{"formula": "otherwise clean Si(001)-(2×1) with a Ge top layer", "case": "reaction PH* → P* + H* (decomposition of an adsorbed fragment; the group's H moves to a surface Ge atom that is bonded to its site) bridging neighbouring atoms of two dimers in one row (Ge and Ge), surface cell area 2.36 nm²", "xc": "r²SCAN+rVV10", "remark": "other bonds change too; the surface rearranged as it relaxed", "TS distance between the H and Ge atoms that become bonded [angstrom]": 1.65, "transition-state interatomic distance of the P–H bond broken in the reaction [angstrom]": 2.26, "lower bound on ν_imag at the transition state [1/cm]": 602}